Simulation summary

We ran LDA on a (010)-oriented PdCu₄ surface (C2/m) (7.3-Å-thick slab) and found that its DOS near EF (about ±0.2 eV) is 0.331 states/eV per atom.
When Bi₃SbGa₂Te₉ (Cm) is calculated with rVV10 (remark: doubtful: the k-points may have missed a band edge, or a crossing of bands), the theoretical band gap Eg is 0.16 eV.
We ran LDA on CdGeAsP (I2₁2₁2₁) and found that its theoretical band gap Eg is 0.26 eV.
We ran GGA-PBEsol on a (112̄0)-oriented ScAuGa surface (P6₃/mmc) (8.8-Å-thick slab) and found that its DOS near EF (about ±0.2 eV) is 0.731 states/eV per atom.
When the (110) surface of TiIrCoAl (P4mm) (6.4 Å film) is calculated with GGA-PBEsol, the DOS near EF (about ±0.2 eV) is 0.635 states/eV per atom.
We ran HSEsol on a (001)-oriented Ruddlesden-Popper strontium orthotitanate surface (I4/mmm) (18.8-Å-thick slab) and found that its conduction band minimum below the vacuum level is 1.63 eV.
We ran PET-OMAD-S+D3(BJ) (machine-learned potential) on a (010)-oriented In₂GaP₂As surface (Cm) (6.1-Å-thick slab) and found that its surface energy is 0.96 J/m^2.
When a neutral Se-on-S antisite (site 1 of 2) in Y8PtSe3S4 (R-3m) (64-atom cell, from the pure elements) is calculated with MACE-MPA-0 (machine-learned potential), the E_form is 0.34 eV.